1. ordered InAs0.75P0.25 (Pmm2): hybrid HSE06, Reuss's bound at 300 K HSE06 bulk modulus (Reuss average) at 300 K 59.4 GPa